compound; space group; case; method; calculated Eg^dir [eV]
(110) HfZnN2 surface; #122; t_film = 9.9 Å; HSE06; 2.333
GeS2; Fdd2; -; HSE06; 3.604